DFT results

| crystal | symmetry | method | surface energy [J/m^2] |
|---|---|---|---|
| tetragonal palladium(II) selenide (210) surface | No. 84 | r2SCAN+rVV10 | 0.99 |
| tetragonal Rh4Pt5 (301) surface | No. 139 | r2SCAN meta-GGA | 1.92 |